First-principles data

ScIn2Al2N5 [R3m] was studied in PBEsol, where its electron effective mass m* equals 0.20 m_e. Within PBE, GeSi2N4 [#11] (+2.4% uniaxial strain parallel to [001]) is found to have an electron effective mass m* of 0.42 m_e. Mg2GeSnO6 [Cc] was studied in r²SCAN, where its electron effective mass m* equals 0.39 m_e. Within mBJ, tetragonal zirconium dioxide is found to have an electron effective mass m* of 0.98 m_e. Within rev-vdW-DF2, Sc2Ge2S5 [P-3m1] is found to have an electron effective mass m* of 0.38 m_e. Within r2SCAN+D4, In3GaSe4 [#156] (-1% equibiaxial strain in (0001)) is found to have an electron effective mass m* of 0.12 m_e. Within PBEsol, ScGe2NbO8 [#82] (-1% uniaxial strain parallel to [001]) (remark: doubtful) is found to have an electron effective mass m* of 2.02 m_e. lithium metathioborate [#160] (6 GPa) was studied in PW91, where its electron effective mass m* equals 0.44 m_e. Within PBE, GaAlAsSb [R3m] (on the lattice of GaAlPSb) (remark: doubtful) is found to have an electron effective mass m* of 0.21 m_e. Within PBE, HfWO5 [#107] (remark: doubtful) is found to have an electron effective mass m* of 0.46 m_e. SnPbSSe [#6] (uniaxial [010] strain of -2.25%, laterally clamped) was studied in rev-vdW-DF2 (remark: doubtful: the k-points may have missed a band edge, or a crossing of bands), where its electron effective mass m* equals 0.21 m_e. Within GLLB-SC, ScCu2InO4 [P-3m1] (+1% uniaxial strain along [1-100]) is found to have an electron effective mass m* of 0.51 m_e. SnGe2Si3N8 [#6] (+3.6% equibiaxial strain in (001)) was studied in PBE, where its electron effective mass m* equals 0.34 m_e. Li2PbWO6 [P4/m] (on the lattice of Li2GeWO6) was studied in WC, where its electron effective mass m* equals 0.31 m_e. potassium hexabromoselenate [#225] (+1% uniaxial strain parallel to [110]) was studied in LDA (remark: doubtful), where its electron effective mass m* equals 0.26 m_e. Mg4ZnO5 [#139] was studied in PBEsol, where its electron effective mass m* equals 0.34 m_e. Within PBEsol, RbYCdN2 [#16] (-2.4% equibiaxial strain in (100)) is found to have an electron effective mass m* of 0.31 m_e. GeSiS4 [#82] was studied in PBE+D3, where its electron effective mass m* equals 0.79 m_e. Li2NbBiO6 [#146] was studied in PBE, where its electron effective mass m* equals 0.66 m_e. Within r²SCAN, Al2ScInN4 [#10] (+0.8% uniaxial strain parallel to [001]) (remark: doubtful) is found to have an electron effective mass m* of 0.59 m_e. Within LDA, W4S3Se3Te2 [#156] (remark: doubtful) is found to have an electron effective mass m* of 0.41 m_e. RbMg4ScAs4 [P2/m] was studied in PBE, where its electron effective mass m* equals 0.38 m_e. CdSnF6 [R-3] was studied in r²SCAN, where its electron effective mass m* equals 0.54 m_e. Within PBEsol, YLuSi2O7 [#12] is found to have an electron effective mass m* of 0.48 m_e. Within PBE, a sheet of Re2Se3S (remark: doubtful) is found to have an electron effective mass m* of 1.11 m_e. Within PBEsol, rutile germania (under biaxial strain of +2% in the (100) plane, other dimensions fixed) is found to have an electron effective mass m* of 0.19 m_e. Within PBE+D3(BJ), KAgSiF6 [#216] is found to have an electron effective mass m* of 0.58 m_e. W3MoO12 [I4mm] was studied in PBEsol (remark: doubtful), where its electron effective mass m* equals 0.23 m_e. Within mBJ, SnGe3Si2N8 [#6] (+1.6% uniaxial strain parallel to [100]) is found to have an electron effective mass m* of 0.36 m_e. Within r2SCAN+rVV10, SnPtS2Se2 [#12] (remark: doubtful) is found to have an electron effective mass m* of 0.44 m_e. Within PBEsol, Sc2InGaS6 [Cm] (+2% biaxial strain in the (001) plane) is found to have an electron effective mass m* of 0.85 m_e. SrPbHf2O6 [#123] was studied in PBE (remark: doubtful), where its electron effective mass m* equals 0.82 m_e.